* one adsorbed Mg atom on the bare (110) surface of InAs: transition-state theory on PBEsol with r²SCAN+rVV10's prefactor (remark: the same calculation in r2SCAN+rVV10 missed its lab check on barriers; the adatom is metastable, as it's lower once it enters or rearranges the surface) jump rate per path in the next-easiest direction after the easiest at 25 °C 7.7e-06 s⁻¹, jump rate per path in the next-easiest direction after the easiest at 100 °C 0.033 s⁻¹, jump rate per path in the next-easiest direction after the easiest at 250 °C 450 s⁻¹, jump rate per path in the next-easiest direction after the easiest at 400 °C 90000 s⁻¹
* one adsorbed F atom on the bare (110) surface of RuAl: transition-state theory on rev-vdW-DF2 (remark: the same calculation in r2SCAN+rVV10 missed its lab check on barriers) jump rate per path in the next-easiest direction after the easiest at 25 °C 13 s⁻¹, jump rate per path in the next-easiest direction after the easiest at 100 °C 2300 s⁻¹, jump rate per path in the next-easiest direction after the easiest at 250 °C 850000 s⁻¹, jump rate per path in the next-easiest direction after the easiest at 400 °C 2.2e+07 s⁻¹
* a single Cl adatom on Mo(211): transition-state theory on RPBE with r²SCAN+rVV10's prefactor (remark: the same calculation in r2SCAN+rVV10 missed its lab check on barriers) jump rate per path in the next-easiest direction after the easiest at 25 °C 1.4 s⁻¹, jump rate per path in the next-easiest direction after the easiest at 100 °C 470 s⁻¹, jump rate per path in the next-easiest direction after the easiest at 250 °C 370000 s⁻¹, jump rate per path in the next-easiest direction after the easiest at 400 °C 1.5e+07 s⁻¹
* a single Ni adatom on Cu(110) under 1.5% of biaxial tension: transition-state theory on RPBE with r²SCAN+rVV10's prefactor (remark: not checked against measurements; the adatom is metastable, as it's lower once it enters or rearranges the surface) jump rate per path in the next-easiest direction after the easiest at 25 °C 1.1e-11 s⁻¹, jump rate per path in the next-easiest direction after the easiest at 100 °C 6e-07 s⁻¹, jump rate per path in the next-easiest direction after the easiest at 250 °C 0.15 s⁻¹, jump rate per path in the next-easiest direction after the easiest at 400 °C 140 s⁻¹
* lone Ag ad-atom on Al(110): transition-state theory on RPBE with r²SCAN+rVV10's prefactor (remark: the same calculation in r2SCAN+rVV10 missed its lab check on barriers) jump rate per path in the next-easiest direction after the easiest at 25 °C 85 s⁻¹, jump rate per path in the next-easiest direction after the easiest at 100 °C 11000 s⁻¹, jump rate per path in the next-easiest direction after the easiest at 250 °C 2.9e+06 s⁻¹, jump rate per path in the next-easiest direction after the easiest at 400 °C 6.4e+07 s⁻¹
* a single Cr adatom on bare AlN(10-10): transition-state theory on r²SCAN+rVV10 (remark: this method missed its lab check on barriers; assumes that the spin changes freely along the path) jump rate per path in the next-easiest direction after the easiest at 25 °C 0.00016 s⁻¹, jump rate per path in the next-easiest direction after the easiest at 100 °C 0.37 s⁻¹, jump rate per path in the next-easiest direction after the easiest at 250 °C 2600 s⁻¹, jump rate per path in the next-easiest direction after the easiest at 400 °C 350000 s⁻¹
* lone Ge ad-atom on W(100): transition-state theory on PBEsol with r²SCAN+rVV10's prefactor (remark: the same calculation in r2SCAN+rVV10 missed its lab check on barriers) jump rate per path in the next-easiest direction after the easiest at 25 °C 2e-19 s⁻¹, jump rate per path in the next-easiest direction after the easiest at 100 °C 4e-13 s⁻¹, jump rate per path in the next-easiest direction after the easiest at 250 °C 6.3e-06 s⁻¹, jump rate per path in the next-easiest direction after the easiest at 400 °C 0.061 s⁻¹
* a single Mn adatom on bare wurtzite ZnO(10-10): transition-state theory on PBEsol with r²SCAN+rVV10's prefactor (remark: the same calculation in r2SCAN+rVV10 missed its lab check on barriers; the adatom is metastable, as it's lower once it enters or rearranges the surface) jump rate per path in the next-easiest direction after the easiest at 25 °C 2.7e-13 s⁻¹, jump rate per path in the next-easiest direction after the easiest at 100 °C 4.2e-08 s⁻¹, jump rate per path in the next-easiest direction after the easiest at 250 °C 0.034 s⁻¹, jump rate per path in the next-easiest direction after the easiest at 400 °C 64 s⁻¹